Calculated properties

Compound  System  Theory  Remark  Quadrupole coupling C_Q of ⁶⁷Zn [MHz]
underdense amorphous InGaZnO4 of density 5.53 g/cm³  Zn atom (bonded to 5 O; 3.82 Å from the defect) at an O vacancy (charge 0; the missing O was bonded to 2 In and 1 Ga; nearest metals In at 1.5 Å, Ga at 1.7 Å, In at 2.5 Å, Zn at 3.2 Å and In at 3.5 Å)  HSE06 on r2SCAN geometries  such values missed their lab check; a learned potential made the glass  22.7